| crystal | space group | system | method | remark | result |
|---|---|---|---|---|---|
| 2H-WSe2 (P63/mmc) with 6.25% of the Se atoms replaced by Cl (2.0×10²¹ cm⁻³) | - | bulk layered, periodic doping with neutral dopants, undoped r2SCAN+rVV10 lattice constants kept, 3m site | r2SCAN+rVV10 | not checked against measurements | mean nearest-neighbor distance of Cl 2.532 Å; displacement of Cl from the lattice site 0.06 Å; mean nearest-neighbor distance of the replaced atom in the undoped host 2.533 Å |
| CaSi | Cmcm | site-exchange disorder, long-range order parameter S = 0.75, with 1 fully ordered and 0 fully disordered | PBEsol | the lattice partly rebuilt itself on relaxing; a cell changed shape, which a film might not allow | root-mean-square displacement of the atoms from their lattice sites 0.85 Å; largest principal strain against the perfect crystal at equal volume (in any cell, uncertain by up to 2 points) 3.2 % |
| free-standing (101) slab of tetragonal (P42/nmc) ZrO2 with 6 cation layers | - | orientation referred to a 3.6 Å × 3.6 Å × 5.2 Å cell, uncovered faces, each 45 Å² cell containing 2 Sc in place of central-layer Zr plus 1 O vacancy | r2SCAN+rVV10 | not checked against measurements; the doped film is only metastable | mean effective coordination number of Sc 6.5; mean bond length of Sc 2.193 Å; mean Bader charge of Sc 2.14 e; shortest distance from Sc to Sc 3.57 Å; shortest distance from Sc to O vacancy 4.21 Å; mean change in the bond vectors far from the dopants 0.14 Å |
| SiCl adsorbed on the Si-terminated Mo3Si(110) surface pre-covered by 11.8 O nm⁻² | - | 1.35 nm² of surface per periodic cell | rev-vdW-DF2 | this method missed its lab check on clean surfaces; the surface itself rearranges; the layer rearranges into a higher form than its reference, and a lower one may exist; an adsorbed state may be short-lived; the layer has a lower arrangement that the search missed; the clean surface was searched harder than the layer | change in adsorption energy from the clean surface (positive if weaker) 0.81 eV |
| OH-terminated amorphous InGaZnO4 (6.9 OH nm⁻²) | - | band of the Ga-O stretch of OH bonded to Ga and Hf (mixed with the Hf-O stretch of OH bonded to Ga and Hf; one mode per cell) at the reacting site after the step O-HfCl3* + H2O → O-HfCl2(OH)* + HCl (earlier: HfCl4 binds at O-H and loses Cl as HCl), cell covering 1.2 square nanometres | rev-vdW-DF2 | one small patch, and a learned potential made the glass; other bonds also changed, which the equation doesn't show; the product may have lower forms | mean length of the stretching bonds 2.001 Å |
| gas-phase reaction YCl2(OMe) → YCl2 + OMe | - | - | a collision-limit estimate on CCSD(T)//PBE0-D3(BJ) | not checked against measurements | log10 of an upper bound on the high-pressure rate constant in s⁻¹ (200 °C) -36.8; log10 of an upper bound on the high-pressure rate constant in s⁻¹ (300 °C) -27.2; log10 of an upper bound on the high-pressure rate constant in s⁻¹ (400 °C) -20.5 |
| cubic GaP | - | Si(Ga)-V(P) complex, charge +1, spin 1/2, about Cs symmetry, nucleus: P with 1 Si at 2.29 Å and 3 Ga at 2.39 Å, 2.29 Å from the atom with the most spin | HSE06 | this charge is never the stable one; the isotropic part lacks core polarization | principal ³¹P hyperfine value (smallest in size) 35.6 MHz; principal ³¹P hyperfine value (middle in size) 39.1 MHz; principal ³¹P hyperfine value (largest in size) 77.3 MHz |
| Si(100)(2×1) with two F atoms per dimer (one on each Si) | - | etch step (*O)(*Si)(*SiF)SiF + HF(g) → (*O)(*Si)SiF2 + *SiHF (HF breaking the Si-Si dimer bond; O inserted in one of its back bonds), computational cell spanning 1.18 nm² in the surface plane | transition-state theory on HSE06-D3(BJ)//r2SCAN+rVV10 with a CCSD(T) cluster correction | r2SCAN+rVV10 missed its lab check on barriers | log10 of the rate constant of crossing the barrier in s⁻¹ (from the adsorbed state, 25 °C) -18.1; log10 of the rate constant of crossing the barrier in s⁻¹ (from the adsorbed state, 250 °C) -5.1; log10 of the rate constant of crossing the barrier in s⁻¹ (from the adsorbed state, 600 °C) 1.8 |
| initially bare anatase TiO2(001), after adsorbing 5.5 HCl per nm² | - | 1.28 nm² cell | HSE06//r2SCAN+rVV10 | a rebuilt layer, which a real surface needn't reach; the starting surface has a lower form | highest occupied level of the slab's upper half (relative to vacuum) -8.61 eV; lowest unoccupied level of the slab's upper half (relative to vacuum) -4.95 eV |
| H interstitial in amorphous Sn-Zn-O (Sn:Zn = 1:2) | - | sample average | HISS | a learned potential made the glass; the activation energy is too high, to judge by measurements on In-Ga-Zn oxides | long-range migration barrier from the deepest site (charge +1) 1.42 eV |
| a free-standing (111) film of 5 cation layers cut from polar orthorhombic (Pca21) Hf0.5Zr0.5O2 | - | polar axis c, Hf and Zr in alternate planes, with 4 × (O added as a peroxide) on each face per 45 Å² cell | r2SCAN+rVV10 | not checked against measurements; includes the effect of the field from its faces' net charge | excess energy per surface area (mean of both faces, relative to the crystal and free O2 at 0 K) 2.282 J/m²; energy relative to the bulk monoclinic (P21/c) phase and free O2 at 0 K 685.2 meV per cation; energy change from the bare film (per O added as a peroxide, taking up O2, negative if favorable) 0.439 eV |
| beta-Si3N4 | - | O(N)-O(i) complex, 3-fold Si-coordinated N site, mean distance 1.73 Å, total magnetic moment 1 μB for q = 0 and 0 μB for q = -1 | HISS | such values missed their lab check | vertical emission energy if radiative (electron capture at charge 0) 3.41 eV; vertical photoionization energy (hole release from charge 0) 3.22 eV |
| GaN (10-10) surface, otherwise clean | - | reaction H2(g) + C2H5* → H* + C2H6(g) (exchange with a surface group; the molecule's H atom bonds to the surface group's C atom, and the rest of the molecule stays on the surface) at a surface Ga atom, adjacent N-H group, surface supercell of 1.32 nm² | r2SCAN+rVV10 | - | H-C distance at the transition state (a bond that the reaction forms) 1.46 Å; H-H distance at the transition state (a bond that the reaction breaks) 1.00 Å; Ga-C distance at the transition state (a bond that the reaction breaks) 2.16 Å; lower bound on the transition state's imaginary frequency 928 cm-1 |
| B4 ZnO | - | S(O)-V(O) complex, total magnetic moment 1 μB for q = +1 and 0 μB for q = 0 | HISS + one-dimensional multiphonon theory with HSE06 coupling | one charge is never the lowest (negative U); other routes probably dominate; such values missed their lab check badly, and real capture can be far faster | direct multiphonon capture cross-section at 300 K (hole capture at charge 0) 3.9e-19 cm² |
| lanthanum in place of an nickel atom in amorphous Ni50Zr50 | - | unweighted average over sites | RPBE on r2SCAN geometries | the same calculation in r2SCAN missed its lab check; a learned potential made the glass; only 1 site gave a value; sites were chosen for an easy hop of the host's atom | activation energy of the vacancy hop relative to Ni's own (barrier difference less binding) -0.61 eV |
| elementary step cyclo[CH(O)CHCH2CH2CHCH]* + O* -> cyclo[CH(O)CHCHCH2CHCH]* + OH* on the Ir(100) surface | - | - | rev-vdW-DF2 | this method missed its lab check | activation barrier from the separately adsorbed reactants 1.11 eV |
| clean m-HfO2(-111) | - | N atom (bonded to 2 C and Zr, and to Hf of the surface; N-C 1.46 to 1.47 Å, N-Zr 2.30 Å, N-surface Hf 2.30 Å) of intact adsorbed ZrCp(NMe2)3, adsorbed at a surface density of 0.76 × 10¹⁴ per cm² | PBEsol ΔSCF on r2SCAN+rVV10 geometries | not checked against measurements | core-level N 1s binding-energy shift (relative to N bonded to 2 C and Zr in gaseous ZrCp(NMe2)3, a mean over 3 such atoms) 0.08 eV |
| interstitial Ge near the interface of HfO2/SiO2 on Si0.75Ge0.25(001) strained to Si | - | 1.4 Å into the amorphous SiO2 from interface 4, the lower (001) face of Si0.75Ge0.25 against SiO2, bonded to 3 O at charge +2, bonded to 1 H + 1 O + 2 Si at charge 0, Fermi level at the VBM of Si0.75Ge0.25, against Ge | HSE06 | one site in one model; not checked against measurements | formation energy (charge +2) 2.46 eV |
| short-circuited TiN(001)/KNbO3(001)/TiN(001) heterostructure with KNbO3 in the tetragonal P4mm phase | - | 16 cation planes thick, ending in NbO2 below and KO above, rock-salt TiN strained to fit the film, started as one domain, polarized toward the top interface, polarity named as it started, at the interface that the polarization points toward | r2SCAN+rVV10 | not checked against measurements; the electrode is strained by up to 6.0%; the film split into two opposed domains, so its polarization and field are only means | distance from the film's outermost cations to the electrode's first plane 2.68 Å; buckling of the electrode's first plane 0.87 Å; Bader charge of the nearer half of the electrode 3.02 e/nm²; mean Bader charge of the film's outermost O -1.20 e; greatest height of the film's O beyond its outermost cations 0.41 Å |
| OH-terminated α-cristobalite SiO2(101) with 4.9 OH nm⁻² as single silanols | - | reaction O-H* + Si(OMe)4 + MeNH2 → O-Si(OMe)3* + MeOH + MeNH2 (first ligand exchange), calculated in a cell of 1.63 square nanometers | r2SCAN+rVV10 | not checked against measurements | co-adsorption energy of both molecules before reaction (negative if bound) -1.90 eV; reaction energy (from the separated reactants to the separated products) -0.74 eV; reaction energy (from the separated reactants to the separated products, at the best site found) -0.86 eV; reaction energy (from the separated reactants to the adsorbed products, before desorption) -2.28 eV; desorption energy of both gaseous products 1.54 eV |
| 4H-SiC | - | fluorine-on-carbon substitution paired with a vanadium-on-silicon substitution, 4H polytype, charge -1, spin 3/2, on the hexagonal site of Si and the quasi-cubic site of C, about Cs symmetry, nucleus: F with 1 Si at 1.62 Å and 1 V at 1.97 Å, part of the defect, 1.97 Å from the atom with the most spin | HSE06 | in a test radical the isotropic part was over 25% off the all-electron value | isotropic ¹⁹F hyperfine coupling a 10.4 MHz; axial ¹⁹F hyperfine coupling b (A∥ = a + 2b) 21.3 MHz |
| anatase TiO2:Mg,Ta (4 Mg and 8 Ta at Ti sites, 12-formula-unit cell) | - | lowest-energy config. found, stress = 0, SG P-1, ideal anatase axes, a ≤ b | LDA | the same calculation in r2SCAN+rVV10 missed its lab check | soft-mode share of the ionic permittivity along c 0.39 |
| layered hexagonal (held flat) AlN with Zn on 16.7% of the cation sites and Zr on 16.7% of the cation sites | - | clamped to the wurtzite phase's (0001) plane at +3% biaxial strain, one quasi-random Al32Zn8Zr8N48 cell | r²SCAN | not checked against measurements | lattice constant a 3.322 Å; lattice constant c 4.485 Å |
| dissociation of adsorbed N2H4 into 2 adsorbed NH2 on Mo(321) at a Cp precoverage of 2.4 nm⁻² | - | surface cell area 1.67 nm² | harmonic transition-state theory on rev-vdW-DF2 | this method missed its lab check on clean surfaces' barriers; the layer has a lower arrangement that the search missed; any barrier to entering the layer is left out | log10 of the reaction probability per collision from the gas (300 °C, if the layer doesn't block it) 0.0 |
| amorphous In-Zn oxide (In:Zn = 1:1) | - | O atom (bonded to 2 In and 1 Zn at 1.94 to 2.13 Å), defect-free, quenched sample 7 | HSE06 on r2SCAN geometries | such values missed their lab check; a learned potential made the glass; the sign means little, as η is near 1 | quadrupole coupling C_Q of ¹⁷O 3.34 MHz |
| gas-phase reaction Hf(CH3O)(MeCp)2(CH3) + HOSiH2OSiH2OH → Hf(OSiH2OSiH2OH)(MeCp)2(CH3) + CH3OH | - | second reactant: a molecular model of a pair of neighbouring silanols; surface modeled: silica | ωB97X-D3(BJ) | - | H-O Mayer bond order (longer reacting bond in the second reactant) 0.93 |
| PtAl2 | Fm-3m | fluorite structure, equibiaxial tensile strain in the (110) plane, relaxed along the plane normal | r²SCAN | past the first instability in r2SCAN | lowest phonon frequency (over a small supercell's wavevectors without the translations, negative if imaginary, at 4% biaxial strain) -0.87 THz; lowest phonon frequency (over a small supercell's wavevectors without the translations, negative if imaginary, at 4.5% biaxial strain) -1.44 THz |
| Si3H8 on Co/Si-terminated CoSi(100) with preadsorbed Cp (1.9 nm⁻²) | - | 1.56 nm² of surface per periodic cell | rev-vdW-DF2 | an adsorbate has partly split; an adsorbed state may be short-lived; it may split as it lands | net Bader charge on the adsorbate -0.13 e; work function change on adsorption 0.12 eV; highest harmonic wavenumber of the adsorbate 2117 cm-1 |
| hydroxylated α-Al2O3(1-102) with terminal and bridging OH densities of 4.1 and 4.1 nm⁻² | - | band of the antisymmetric deformation of CH3 bonded to Si (6 modes per cell) at the reacting site after the step O-H* + SiMe3(NMe2) → O-SiMe3* + HNMe2, cell covering 1.2 square nanometres | PBEsol | not checked against measurements; the product may have lower forms | infrared intensity (per cell, field normal to the surface) 7.4 km/mol |
| a-In-Zn-O (cation ratio In:Zn = 2:1) | - | O atom (bonded to 2 In and 2 Zn at 1.95 to 2.29 Å), melt-quench model no. 4, without defects | r²SCAN | such values missed their lab check; a learned potential made the glass | quadrupole coupling C_Q of ¹⁷O 1.53 MHz; field-gradient asymmetry η 0.77 |
| a shorted capacitor of wurtzite AlN (0001) between WSi2(110) electrodes | - | 8 cation planes thick, tetragonal WSi2 strained to fit the film, abrupt single-domain model, polarized from bottom to top, with one N vacancy in the outermost layer at the top interface, one per 75 Å², neutral cell | LDA on r2SCAN+rVV10 geometries | not checked against measurements; an electrode reconstructed | vacancy formation energy (relative to N2 at 0 K, uncorrected) 3.64 eV |
| TaN/o-Hf0.5Zr0.5O2/TaN stack in short circuit ((001)-oriented Pca2_1 film, Ta-terminated (111) electrodes) | - | 8 cation planes thick, ordered alloy, rock-salt TaN strained to fit the film, abrupt single-domain model, polarization counted from cubic fluorite, with 1 O removed for each outermost cation at its top interface, polarized toward the top interface, planes counted from the interface that the polarization points away from | r2SCAN+rVV10 | not checked against measurements; an electrode reconstructed | out-of-plane polar cation-anion offset in cation plane 2 0.25 Å; out-of-plane polar cation-anion offset in cation plane 3 0.26 Å; out-of-plane polar cation-anion offset in cation plane 4 0.26 Å; out-of-plane polar cation-anion offset in cation plane 5 0.26 Å; out-of-plane polar cation-anion offset in cation plane 6 0.25 Å; out-of-plane polar cation-anion offset in cation plane 7 0.24 Å |